Computed values

With SevenNet-l3i5 (machine-learned potential), we obtain for MgZnO2 (space group R3m) an atomic volume of 12.3 A^3/atom.
Calculations on the (100) surface plane of Ru2CSi (space group #4) (13.2 Å thick layer) with GGA-PBE yield a calculated band gap of 0.00 eV.
Calculations on a sheet of Si4SeS7 with PET-OMAD-S (machine-learned potential) yield a highest zone-center phonon frequency of the computed cell of 600.7 cm⁻¹ and a ΔE_mix vs. isostructural 2D SiS2 and 2D SiSe2 of 1.745 meV/atom.
With optB88-vdW, we obtain for Sc3In2GaN6 (scandium indium gallium nitride) (space group #12) (remark: doubtful) a me* of 0.64 m₀.
Calculations on Sn3Ge2SiN8 (space group #6) with mBJ yield a calculated widest band gap in the vicinity of the Fermi level of 2.237 eV and a calculated E_gap (HOMO-LUMO) of 2.237 eV.
Calculations on the point defect Y_{Zr} in a sheet of ZrSeTe (14.3% Y-doped) with PBE+SOC yield a vacuum work function of 5.15 eV.
With vdW-DF-cx, we obtain for Ta substituting for W in NbWS3Te (space group P3m1) (1 in 4) (remark: doubtful) an electronic DOS in a window of about ±0.4 eV centered on the Fermi energy of 0.578 states/eV per atom.
Calculations on a two-dimensional (2D) nanosheet of monoclinic MoTe2 (number of layers: 1) with PBE+D3(BJ) yield a cleavage energy Ecl of 0.59 J/m2.